According to r2SCAN+rVV10, non-crystalline Se80In15Sb5 (remark: a learned potential made the glass) has a density of 4.88 g/cm³. According to r2SCAN+rVV10, non-crystalline SiO2-ZnO (molar ratio 77:23) (remark: a learned potential made the glass; the cells have voids) has a density of 2.65 g/cm³. At the r2SCAN+rVV10 level, non-crystalline La2O3-SiO2 (molar ratio 37.9:62.1) (remark: a learned potential made the glass) shows a density of 4.84 g/cm³. According to r²SCAN, a-Cu51La49 (remark: a learned potential made the glass) has a density of 6.87 g/cm³. At the r2SCAN+rVV10 level, non-crystalline Si0.68Mg0.32O0.7N0.65 (remark: a learned potential made the glass) shows a density of 2.902 g/cm³, a Young's modulus of 161.604 GPa, a mean coordination of the cations of 4.283, a mean bond length of 1.841 Å and a formation energy of -2.034 eV/atom. According to r²SCAN, a-Mo46B34Al20 (remark: a learned potential made the glass) has a density of 7.135 g/cm³, a mean coordination of 11.324, a mean bond length of 2.581 Å and a formation energy of -0.090 eV/atom. According to r2SCAN+rVV10, non-crystalline SiO2-Al2O3-GeO2 (molar ratio 62.8:16.3:20.9) (remark: a learned potential made the glass) has a density of 2.69 g/cm³. According to r2SCAN+rVV10, amorphous Si72Ca17Mg11 oxynitride with 59% N (remark: a learned potential made the glass) has a density of 2.89 g/cm³.